According to LDA, tetragonal CuSc₂Mg₂ (I4/mmm) (under uniaxial strain of -1% in the [100] direction) has a mean atomic volume of 19.2 Å³/atom.